r2SCAN+rVV10 predicts that the reaction Si-N + H2 → Si-H + H-N of one molecule with one Si-N bond in amorphous SiBCN containing 8 atomic percent hydrogen (modeled as Si28B24N54C8H10) (at one 1.74 Å bond picked as typical, with the attacked Si bonded to 4 N, and the leaving N to 1 B and 2 Si at angles of 116° and 121° to the bond, with the molecule beside it, before it reacts) (remark: the glass is a bond-switching model; other bonds change too) has a Bader charge on the attacked Si atom of 3.11 e, a Bader charge on the leaving N atom of -2.31 e, a Bader effective charge of the attacking H atom from the molecule of -0.07 e and an atoms-in-molecules (AIM) net charge of the transferred hydrogen of 0.05 e. DFT (LDA) predicts that Ruddlesden-Popper Sr2TiO4 with 2 Zr for Ti in 4 formula units (lowest arrangement found, stress-free, space group P21/c, the ideal Ruddlesden-Popper cell's axes a ≤ b) (remark: not checked against measurements) has a unit-cell dimension a of 3.968 Å, a cell length b of 3.968 Å, a c-axis length of 12.357 Å, a unit-cell volume per formula unit (V/Z) of 97.27 Å³ and an average cation–anion–cation bond angle between linked octahedra of 173.1 degrees. transition-state theory on rev-vdW-DF2//r2SCAN+rVV10 predicts that the reaction HfCp2Me2 → C12H15Hf* + H* (by C-H scission, with the H going to the surface's N; HfCp2Me2 = bis(cyclopentadienyl)dimethylhafnium) on clean TiN(100) (surface cell area 1.16 nm², p = 10 Pa) (remark: this method missed its lab check on sticking probabilities; the product can fall back, so it assumes a further step that takes 1 s; with estimated vibrations) has a log10 of the net rate per site in s⁻¹ at 150 °C, ignoring competing reactions of -14.1, a log10 of the net rate per site in s⁻¹ at 250 °C, ignoring competing reactions of -13.9, a log10 of the net rate per site in s⁻¹ at 350 °C, ignoring competing reactions of -13.8 and a log10 of the net rate per site in s⁻¹ at 450 °C, ignoring competing reactions of -13.6. G0W0 from r2SCAN + r2SCAN+rVV10 relaxation energies gives As on Cd's site in wurtzite CdS [P63mc] (remark: not converged with the cell's size; not checked against measurements) a transition level ε(1+/0) measured from the VBM of 2.18 eV. harmonic transition-state theory on r2SCAN+rVV10//rev-vdW-DF2 gives the reaction CH3C* → CH3* + C* on Ni-terminated δ-Ni2Si(100) (axes b < a < c) (remark: the same calculation in rev-vdW-DF2 missed its lab check on barriers) a log10(k_f/s⁻¹) at 200 °C of -0.6, a log10(k_f/s⁻¹) at 300 °C of 2.0, a log10(k_f/s⁻¹) at 400 °C of 3.7 and a log10 of the reverse rate constant in s⁻¹ at 300 °C, per site at unit coverages of 7.5. DFT-r2SCAN predicts that a Ga atom (bonded to 5 O; 3.88 Å from the defect) at an O vacancy (charge +2; the missing O was bonded to 3 Ga; nearest metals Ga at 2.0 Å, Ga at 2.1 Å, Ga at 2.5 Å, In at 3.0 Å and Ga at 3.3 Å) in amorphous indium gallium oxide with an atomic In:Ga ratio of 1:5 (remark: such values missed their lab check; a learned potential made the glass) has a ⁷¹Ga C_Q of -14.7 MHz and an asymmetry parameter η of the electric field gradient tensor of 0.71. r2SCAN ΔSCF predicts that an O atom (bonded to 5 Ti at 2.06 to 2.27 Å; 0.1 Å from the defect's centre; in the electrode's outer plane) at an N vacancy (in the electrode's outer plane) in a stack of TiN(001)/a-Al2O3/TiN(001) stack with 5.2 extra O atoms per nm² (remark: atoms' shifts narrowly missed their lab check; one small model of the interface; the stack has a lower, rebuilt form; includes a wider rearrangement of the stack; atoms move off their sites; the shift's zero is unsure by a few tenths of an eV) has an O 1s core-level shift relative to the mean binding energy 3 to 5.5 Å from the metal in defect-free amorphous Al2O3 of -0.13 eV. r2SCAN (VASP) predicts that Se substituting for Ge at the I3-type (T2) stacking fault on the (0001) plane of Ge [P63/mmc, hexagonal] (q = 0) has a V_rel (far from the fault) of 10.0 Å³. r2SCAN+rVV10 predicts that EtI adsorbed on hydroxylated monoclinic ZrO2(-111), with 4.5 bridging OH per nm² (coverage 0.75 per nm², intact) has a net charge of the adsorbed species by Bader partitioning of 0.05 e and a change in vacuum level on adsorption of -0.33 eV. HSE06 on r2SCAN geometries gives an O atom (neighbours Zn at 1.87 Å (which has 3 O), Ga at 1.94 Å (5 O), In at 2.16 Å (6 O), In at 2.56 Å (5 O); 2.57 Å from the defect) at an O vacancy (charge +1; the missing O was bonded to 2 In and 1 Zn; nearest metals Zn at 1.9 Å, In at 2.0 Å, In at 2.0 Å, Ga at 3.3 Å and Zn at 3.6 Å) in InGaZnO4 (amorphous, quench rate = 3 K/ps) (remark: not checked against measurements; a learned potential made the glass; this form is never the stable one in HSE06) an A_iso(¹⁷O) of -49.6 MHz, a smallest-magnitude principal component of the oxygen-17 hyperfine interaction of -40.5 MHz, an intermediate-magnitude principal value of the ¹⁷O hyperfine tensor of -40.9 MHz and a ¹⁷O hyperfine tensor eigenvalue of greatest magnitude of -67.4 MHz. DFT-HSE06 predicts that the H-decorated Si dangling-bond defect (two Si-Si back bonds, one Si-O back bond) close to the Si(001)-Al2O3 interface (0.6 Å deep in Si, interface 2, bottom Si(001)/Al2O3 interface) (remark: one site in one model; a lower structure may be missing; this method missed its lab check) has an E_bind (E_F at Si VBM, relative to interstitial H at 7.9 Å depth in Si, positive = bound) of 1.81 eV, an energy required to move the bound H to an interstitial site 7.9 Å into the Si when the Fermi level lies at mid-gap of Si of 2.62 eV and an energy cost of moving the bound H to an interstitial site 7.9 Å into the Si when the Fermi level lies at the Si conduction band minimum (CBM) of 1.93 eV. ωB97M-V//ωB97X-D3(BJ) predicts that the gas-phase ion-pair formation e⁻ + ZnF(NH2) → ZnF⁺ + NH2⁻ + e⁻ (remark: not checked against measurements) has a thermodynamic threshold (T = 0 K) of 12.24 eV.